Computed values

- bond-breaking step Ir(CH2CHCH2)3* → Ir(CH2CHCH2)2(CH2CHCH)* + hydrogen adatom on iridium (111) with a preadsorbed CH2CHCH2 density of 3.1 nm⁻², slab area 1.61 × 10⁻¹⁴ cm² per cell: harmonic transition-state theory on RPBE//rev-vdW-DF2 (remark: the barrier may be far too high, as the path may not begin at the reactant's lowest pose; may be too fast, as any rise to the separated fragments isn't counted; the reactant is unbound in this method, so this means little) log10(k1/s⁻¹), forward step, T = 200 °C 9.0, log10(k1/s⁻¹), forward step, T = 300 °C 9.7, log10(k1/s⁻¹), forward step, T = 400 °C 10.2
- dissociation of adsorbed Rh(CH3C(O)CHC(CH2)O)(CO)2 into adsorbed Rh(CO)2 and adsorbed CH3C(O)CHC(CH2)O on Rh(100): harmonic transition-state theory on RPBE//rev-vdW-DF2 log10(k1/s⁻¹), forward step, T = 200 °C 9.3, log10(k1/s⁻¹), forward step, T = 300 °C 10.0, log10(k1/s⁻¹), forward step, T = 400 °C 10.5, log10 of the site-normalized backward rate constant in s⁻¹ at unit coverages, 300 °C 8.6
- the reaction MoCl5* → MoCl4* + Cl* on Mo(321) precovered with 7.2 Cl per nm², 1.11 nm² cell: harmonic transition-state theory on r2SCAN+rVV10//rev-vdW-DF2 (remark: the same calculation in rev-vdW-DF2 missed its lab check on clean surfaces' barriers; the layer rearranges into a higher form than its reference, and a lower one may exist; the barrier may be too high, as the path starts above the reactants' lowest state; no saddle was found on the path) log10(k1/s⁻¹), forward step, T = 200 °C 10.4, log10(k1/s⁻¹), forward step, T = 300 °C 10.9, log10(k1/s⁻¹), forward step, T = 400 °C 11.3
- bond-breaking step H2O* → OH* + hydrogen adatom on ruthenium (0001) with a preadsorbed CH2CHCHCH2 density of 2.0 nm⁻², slab area 1.02 × 10⁻¹⁴ cm² per cell: harmonic transition-state theory on optB88-vdW//rev-vdW-DF2 (remark: the same calculation in rev-vdW-DF2 missed its lab check on clean surfaces' barriers) log10(k1/s⁻¹), forward step, T = 200 °C 7.4, log10(k1/s⁻¹), forward step, T = 300 °C 8.2, log10(k1/s⁻¹), forward step, T = 400 °C 8.9, log10 of the site-normalized backward rate constant in s⁻¹ at unit coverages, 300 °C 3.3
- CoSi2(110) surface step SiCH2CHCH2(a) → CH2CHCH2(a) + Si(a) (Co/Si-terminated face): harmonic transition-state theory on RPBE//rev-vdW-DF2 log10(k1/s⁻¹), forward step, T = 200 °C 1.7, log10(k1/s⁻¹), forward step, T = 300 °C 3.6, log10(k1/s⁻¹), forward step, T = 400 °C 4.9, log10 of the site-normalized backward rate constant in s⁻¹ at unit coverages, 300 °C 6.5
- C2H5* → C2H4* + H* on the Mo/Si-terminated (110) surface of tetragonal MoSi2: harmonic transition-state theory on rev-vdW-DF2 (remark: this method missed its lab check on barriers) log10(k1/s⁻¹), forward step, T = 200 °C 7.6, log10(k1/s⁻¹), forward step, T = 300 °C 8.5, log10(k1/s⁻¹), forward step, T = 400 °C 9.1, log10 of the site-normalized backward rate constant in s⁻¹ at unit coverages, 300 °C 6.2
- reaction Si2H6* → 2 SiH3* on Co/Si-terminated CoSi(100) precovered with 3.2 Me-amd per nm², 1.56 nm² cell, Me-amd: N,N'-dimethylacetamidinate: harmonic transition-state theory on r2SCAN+rVV10//rev-vdW-DF2 (remark: the same calculation in rev-vdW-DF2 missed its lab check on clean surfaces' barriers; it may split as it lands; the layer has a lower arrangement that the search missed; the saddle has no imaginary mode on a rigid slab; the slab's lower magnetic state isn't used) log10(k1/s⁻¹), forward step, T = 200 °C 8.5, log10(k1/s⁻¹), forward step, T = 300 °C 9.3, log10(k1/s⁻¹), forward step, T = 400 °C 9.8
- the reaction CH3N(CH3)CH2CHN(CH3)CH3* → CH3N(CH3)CHCH2* + N(CH3)2* on Al-terminated NiAl(100): harmonic transition-state theory on rev-vdW-DF2 (remark: this method missed its lab check on barriers) log10(k1/s⁻¹), forward step, T = 200 °C 6.4, log10(k1/s⁻¹), forward step, T = 300 °C 7.7, log10(k1/s⁻¹), forward step, T = 400 °C 8.7, log10 of the site-normalized backward rate constant in s⁻¹ at unit coverages, 300 °C -7.1